DFT results

In$_4$SiGe$_3$O$_{14}$ [R-3m, no. 166] was studied in PBE+D3(BJ) (remark: doubtful: it includes the strain energy of another functional's geometry), where its E$_{form}$ equals -1.8 eV/atom. Within SevenNet-0 (machine-learned potential), AlGe$_2$TaO$_8$ [I-4m2, no. 119] is found to have an E$_{form}$ of -2.1 eV/atom.